DFT results

TiGeO<sub>4</sub> [I-4, tetragonal], +1.5% isotropic strain within the (001) plane; AM05; calculated bandgap energy: 4.50 eV
YAgAl [P-62m, hexagonal]; DFT-HSE06; lowest q = 0 optical phonon frequency ν<sub>opt</sub> (minus sign if imaginary): 90.79 cm-1
TaAu<sub>2</sub> [Immm, orthorhombic]; DFT-HSE06 (remark: without LO-TO splitting); ω<sub>max</sub>(Γ): 159 cm-1
B2 CoAl [Pm-3m, cubic]; WC; N(E) within ~0.2 eV of E<sub>F</sub>: 0.495 states/eV per atom; average band velocity magnitude at E<sub>F</sub>: 3.055 10⁵ m/s; relative energy E<sub>rel</sub> (reference: P213 structure): -173.4 meV per atom